Calculated properties

otherwise H-terminated diamond (110) surface, reaction PH3(g) → PH2* + H* (dissociative adsorption) at two bonded surface atoms (bare C and bare C), A = 1.07 nm² per surface cell / r2SCAN+rVV10 / transition-state interatomic distance of the P–C bond made in the reaction: 3.70 Å / transition-state interatomic distance of the H–C bond made in the reaction: 1.53 Å / TS bond length of the P–H bond that is cleaved: 1.61 Å / lower bound on ν‡ (imaginary mode, absolute value): 1004 cm^-1